Task: estimate the DFT-r2SCAN result for the (001) surface of MoFe2B4 (Immm) (ending in Fe over B).
Answer: mean tensile surface stress (τ11 + τ22)/2 2.4 N/m